DFT results

(0001)-oriented hexagonal Zn₃Ta surface [P6₃/mmc], 11.1 Å film / DFT (PBEsol) / work function 4.28 eV
orthorhombic SnCd₂O₄, neutral titanium in an interstitial position, 28-atom cell, from the pure elements / r2SCAN+D3(BJ)-ATM / defect formation energy 1.99 eV
tetragonal Ba₃SiO₅ [I4/mcm], iron substitutional on silicon, 1 in 4 / r2SCAN+rVV10 / calculated widest gap near the Fermi level 1.646 eV / calculated gap between filled and empty levels 0.000 eV
(0 0 1)-oriented tetragonal MoGaO₄F surface [P4/nmm], 8.0 Å film / DFT (r2SCAN) / calculated smallest direct gap 3.516 eV
hexagonal NiCaSrSi₃ [P6̄2m] / SOGGA (remark: doubtful: it includes the strain energy of another functional's geometry) / energy of formation -0.56 eV per atom
InSb₂S₄F, magnesium substitutional on antimony (5-fold site) in a sheet, 1 in 8 / r2SCAN+D3(BJ)-ATM (remark: doubtful) / ionization potential 5.93 eV
Ga2NP [Cm], (010) surface, 5.3 Å film / hybrid DFT (HSE06) / ionization potential 5.70 eV
CuSbS [Pnma], Nb substituting for Sb, 1 in 8 / hybrid DFT (HSE06) / calculated widest gap near the Fermi level 0.492 eV / calculated gap between filled and empty levels 0.492 eV / net spin moment of the cell 2 μB / largest spin moment on one atom 1.399 μB
orthorhombic Sr₂Si₂S₃O₃ [Fmmm] / SevenNet-l3i5 (machine-learned potential) / bulk modulus 93 GPa
Co2VSi2 [I4/mmm] / PBEsol+SOC / density of states within about 0.4 eV of the Fermi level 0.871 states/eV per atom
(1 0 0)-oriented tetragonal ZnPdSrGe₂ surface [I4̄m2], 4.3 Å film / DFT (LDA) (remark: doubtful: it includes the strain energy of another functional's geometry) / surface energy 1.05 J/m²
(0 1 0)-oriented monoclinic Ir₂Ba₂BGe₂ surface [C2/m], 8.6 Å film / DFT (PBEsol) / calculated band gap 0.00 eV